Simulation summary

1. orthorhombic Cu2Lu in Imma: r²SCAN (remark: metallic, and in good metals electrons carry most of the heat) ratio of bulk modulus to shear modulus 4.16, longitudinal wave speed cL 3.63 km/s, vt 1.55 km/s, average speed of sound 1.75 km/s, TD 204 K, minimum lattice contribution to the thermal conductivity 0.58 W/m-K
2. orthorhombic CdPrCsSe3 in Cmcm: r2SCAN+rVV10 modulus of elasticity in shear 15.7 GPa, modulus of elasticity in tension 38.9 GPa, Poisson ratio 0.24, ρ 5.26 g/cc, bulk modulus of elasticity 23.4 GPa, Ranganathan–Ostoja-Starzewski anisotropy index 1.5 [measured: density 5.318 g/cm³ (orthorhombic, 153 K, calculated from X-ray cell)]